Within LAK on r2SCAN geometries, a Zn atom (bonded to 4 O at 1.96 to 2.12 Å) (the higher in coupling of 2 such) in non-crystalline Ga-Zn oxide of metal composition Ga:Zn = 1:5 (defect-free, melt-quenched sample 4) (remark: such values missed their lab check; a learned potential made the glass) is found to have a ⁶⁷Zn NMR quadrupolar coupling parameter C_Q of 39.1 MHz.

A Zn atom (neighbours O at 1.86, 1.87 and 1.94 Å; nearest metal Zn at 3.03 Å; 2.13 Å from the defect) at an O vacancy (charge +2; the missing O was bonded to 1 In and 3 Zn; nearest metals Zn at 2.1 Å, Zn at 2.1 Å, In at 2.5 Å, Zn at 2.8 Å and In at 3.3 Å) in amorphous In-Zn oxide (In:Zn = 1:3) was studied in HSE06 on r2SCAN geometries (remark: such values missed their lab check; a learned potential made the glass), where its ⁶⁷Zn NMR quadrupolar coupling parameter C_Q equals 53.8 MHz and its quadrupolar asymmetry equals 0.47.

A Zn atom (bonded to 3 O; 3.75 Å from the defect) at an O vacancy (charge +2; the missing O was bonded to 4 Zn; nearest metals Zn at 2.1 Å, Zn at 2.4 Å, Zn at 2.5 Å, Zn at 3.1 Å and Zn at 3.2 Å) in amorphous In-Zn oxide (In:Zn = 1:5) was studied in HSE06 on r2SCAN geometries (remark: such values missed their lab check; a learned potential made the glass; includes a lasting rearrangement of the glass), where its ⁶⁷Zn NMR quadrupolar coupling parameter C_Q equals 52.4 MHz.

Within r2SCAN with semicore states, a Zn atom (bonded to 6 O at 2.00 to 2.27 Å) in non-crystalline Ga-Zn oxide of metal composition Ga:Zn = 1:1 (defect-free, melt-quenched sample 4) (remark: such values missed their lab check; a learned potential made the glass) is found to have a ⁶⁷Zn NMR quadrupolar coupling parameter C_Q of 15.9 MHz.

Within LAK on r2SCAN geometries, a Zn atom (neighbours O at 1.88, 1.91, 2.02 and 2.41 Å; nearest metal Zn at 2.77 Å; 2.28 Å from the defect) at an O vacancy (charge +2; the missing O was bonded to 2 In and 2 Zn; nearest metals Zn at 2.3 Å, Zn at 2.3 Å, In at 2.7 Å, In at 3.0 Å and Zn at 3.0 Å) in amorphous In-Zn oxide (In:Zn = 1:2) (remark: such values missed their lab check; a learned potential made the glass) is found to have a ⁶⁷Zn NMR quadrupolar coupling parameter C_Q of 45.0 MHz and a quadrupolar asymmetry of 0.70.